DFT results

[r²SCAN] CaLaGaAl (F-43m): reflectance (450 nm) = 71 %, reflectance (550 nm) = 67 %, reflectance (633 nm) = 61 %, reflectance (650 nm) = 60 %